Calculated properties

According to PBE+rVV10L, triclinic In4YGaAl6N12 in P1, triclinic (remark: doubtful: it includes the strain energy of another functional's geometry) has a ΔE_mix vs. Cm In2GaAl3N6 and Cm In2YAl3N6 of -0.028 meV/atom.